Calculated properties

According to PBEsol+D3, the body-centered tetragonal gallium (101) surface (9.5 Å film) (remark: doubtful) has a density of states within about 0.2 eV of the Fermi energy of 0.281 states/eV per atom.

At the HSE06 level, S2 Sc3 Sn1 [#12] shows a calculated bandgap energy of 0.00 eV.

At the GW (G0W0 from r2SCAN) level, Pb substituting for Tl in Rb2NaTlF6 [Fm-3m] (1 in 4) (remark: doubtful) shows a calculated largest spacing between adjacent energy levels near the Fermi level of 3.180 eV.

According to PBEsol, a neutral chromium-on-iridium antisite (Cr_Ir) (site 1 of 2) in Cr1 Ir6 Ti1 [#187] (24-atom cell, from the pure elements) has an E_f of 0.64 eV.

At the N12-SX level, a film, in (110) orientation, of lithium chloride (about 12 Å thick) shows a calculated smallest direct gap of 5.214 eV.

According to HSE06, Cd4 Se2 Te3 Zn1 [#160] has a calculated smallest direct gap of 1.147 eV.

According to r2SCAN, a substitutional zirconium impurity at the niobium site (Zr_Nb) (4-fold site) in potassium triniobate [#11] (1 in 12) has a calculated largest spacing between adjacent energy levels near the Fermi level of 2.877 eV and a calculated highest occupied to lowest unoccupied eigenvalue gap of 0.000 eV. As measured, undoped KNb3O8 (Cmcm) has an optical gap of 3.06 eV (solid-state synthesis, photocatalyst powder).

According to PBEsol, PdNi6 [R-3m] has a density of states within about 0.4 eV of the Fermi energy of 1.505 states/eV per atom, a spin polarisation near the Fermi level of -65.00 % and a largest local magnetic moment (spin contribution) of 0.718 μ_B.

According to N12-SX, a neutral vacant boron site (Va_B) in B1 Ga1 O4 Pb1 [#62] (28-atom cell) has a calculated largest spacing between adjacent energy levels near the Fermi level of 1.568 eV, a calculated highest occupied to lowest unoccupied eigenvalue gap of 1.419 eV, a total magnetic moment per cell of 3 μ_B and a largest local magnetic moment (spin contribution) of 0.790 μ_B.

At the PBE0@PBE level, the Al1 Ga3 N4 (010) surface [#8] (6.3 Å film) shows a valence band maximum below the vacuum level of 7.08 eV.

At the PBEsol level, the (100) surface of CrCoPt2 [I4/mmm] (5.6 Å film) (remark: not the ground state) shows a magnetic moment per atom of 1.08 μ_B/atom.

According to PBEsol, Rh1 Sr1 Zn1 [#62] has a frequency of the lowest Γ-point optical mode (negative values denote imaginary frequencies) of 50.32 cm-1.

According to MS-B86bl, a neutral vacant germanium site (Va_Ge) (site 2 of 2) in 4H-germanium carbide (32-atom cell, C-rich) (remark: doubtful: it includes the strain energy of another functional's geometry) has an E_f of 6.60 eV.

According to r2SCAN, the Bi1 Sc2 Se1 (112̄0) surface [#160] (5.8 Å film) has a density of states within about 0.2 eV of the Fermi energy of 0.657 states/eV per atom.

At the r2SCAN+rVV10 level, the Co1 Sn4 (101) surface [#125] (8.3 Å film) (remark: doubtful: it includes the strain energy of another functional's geometry) shows a γ_surf of 0.79 J/m^2.

According to r2SCAN, Au substituting for Sb in famatinite Cu3SbS4 [I-42m] (1 in 4) has a density of states within about 0.4 eV of the Fermi energy of 0.383 states/eV per atom.